Crystal  Symmetry  Method  Reaction energy for F2 evolution [eV per molecule]  Mass loss as F2 in the first decomposition step [%]
Ag6AlF12  R-3  r²SCAN  3.31  3.5
CrF6Mg  R-3  r²SCAN+U  2.37  10
AgF4Sm  P-6  r²SCAN  4.22  1.7